Calculations on a slab model of the (110) surface of Hf$_2$ZnIn (about 8 Å thick) with HSE yield a DOS near E$_F$ (about ±0.2 eV) of 0.764 states/eV per atom.